DFT results

DD-PBE0 on HSE06 geometries gives a substitutional Ca impurity at the Si site in 4H-SiC (4H polytype, charge -1, spin 1/2, on the quasi-cubic site of Si, about Cs symmetry, nucleus: Si with 4 C at 1.85 to 1.89 Å, 4.44 Å from the atom with the most spin, mean of 2 alike) (remark: rough, as it's sensitive to the k-mesh; the isotropic part lacks core polarization) an isotropic ²⁹Si hyperfine parameter A_iso of -1.52 MHz and a ²⁹Si anisotropic hyperfine parameter b (with A∥ = a + 2b) of -2.53 MHz.
DD-PBE0 on HSE06 geometries predicts that a complex of interstitial Li and a substitutional Al impurity at the Si site in α-quartz SiO2 (charge +1, spin 1/2, about C1 symmetry, nucleus: Si with 4 O at 1.59 to 1.69 Å, 1.69 Å from the atom with the most spin) (remark: HSE06, which gave the structure, may spread the hole too far; the isotropic part lacks core polarization) has an isotropic ²⁹Si hyperfine parameter A_iso of 30.3 MHz and a ²⁹Si anisotropic hyperfine parameter b (with A∥ = a + 2b) of 0.65 MHz.
hybrid DFT (HSE06) predicts that interstitial Mg in Si (charge +1, spin 1/2, about Td symmetry, nucleus: Si with 4 Si at 2.34 to 2.35 Å, 4.84 Å from the atom with the most spin, mean of 4 alike) (remark: probably depends on the cell's size; sensitive to the k-mesh; the isotropic part lacks core polarization) has an isotropic ²⁹Si hyperfine parameter A_iso of -62.5 MHz and a ²⁹Si anisotropic hyperfine parameter b (with A∥ = a + 2b) of -2.16 MHz.
PBEsol on HSE06 geometries predicts that a complex of a substitutional Ti impurity at the Hf site and a substitutional Si impurity at the Hf site in ferroelectric orthorhombic HfO2 (charge -3, spin 3/2, about C1 symmetry, nucleus: Si with 3 O at 1.67 to 1.70 Å, part of the defect, 3.24 Å from the atom with the most spin) (remark: a state with opposed spins is lower; the ground state is unsure; the electron may be partly the host's own; the isotropic part lacks core polarization) has an isotropic ²⁹Si hyperfine parameter A_iso of -504 MHz and a ²⁹Si anisotropic hyperfine parameter b (with A∥ = a + 2b) of -17.8 MHz.
r2SCAN on HSE06 geometries predicts that a substitutional Ag impurity at the Si site in β-Si3N4 (charge 0, spin 3/2, about Cs symmetry, nucleus: Si with 4 N at 1.72 to 1.73 Å, 1.73 Å from the atom with the most spin, the higher in axial coupling's size of 2 such) (remark: the isotropic part lacks core polarization) has an isotropic ²⁹Si hyperfine parameter A_iso of 8.40 MHz and a ²⁹Si anisotropic hyperfine parameter b (with A∥ = a + 2b) of -0.37 MHz.
r2SCAN on HSE06 geometries predicts that a complex of interstitial H and a substitutional Ga impurity at the Si site in zincblende Si0.5Ge0.5 (an ordered alloy, charge -1, spin 1/2, about Cs symmetry, nucleus: Si with 4 Ge at 2.39 to 2.40 Å, 8.23 Å from the atom with the most spin, mean of 2 alike) (remark: this charge is never the stable one; probably depends on the cell's size; the isotropic part lacks core polarization) has an isotropic ²⁹Si hyperfine parameter A_iso of -26.6 MHz and a ²⁹Si anisotropic hyperfine parameter b (with A∥ = a + 2b) of -1.25 MHz.
PBEsol on HSE06 geometries gives a complex of a substitutional Ti impurity at the Al site and a substitutional Si impurity at the Al site in AlN (charge -1, spin 3/2, about C1 symmetry, nucleus: Si with 4 N at 1.68 to 1.79 Å, part of the defect, 3.21 Å from the atom with the most spin) (remark: the isotropic part lacks core polarization) an isotropic ²⁹Si hyperfine parameter A_iso of -36.8 MHz and a ²⁹Si anisotropic hyperfine parameter b (with A∥ = a + 2b) of -0.67 MHz.
DD-PBE0 on HSE06 geometries gives a complex of a N-on-O antisite defect and a substitutional C impurity at the N site in sinoite (Si2N2O) (charge +1, spin 1/2, about C1 symmetry, nucleus: Si with 3 N at 1.65 to 1.71 Å and 1 C at 1.83 Å, 1.71 Å from the atom with the most spin) (remark: the isotropic part lacks core polarization) an isotropic ²⁹Si hyperfine parameter A_iso of 15.8 MHz and a ²⁹Si anisotropic hyperfine parameter b (with A∥ = a + 2b) of -7.83 MHz.
DD-PBE0 on HSE06 geometries predicts that Al on Si's site next to P on Si's site in HfSiO4 (space group I41/amd) (charge -1, spin 1/2, about C1 symmetry, nucleus: Si with 4 O at 1.62 to 1.63 Å, 5.5 Å from the atom with the most spin) (remark: this charge is never the stable one; the isotropic part lacks core polarization) has an isotropic ²⁹Si hyperfine parameter A_iso of -1.61 MHz and a ²⁹Si anisotropic hyperfine parameter b (with A∥ = a + 2b) of -0.20 MHz.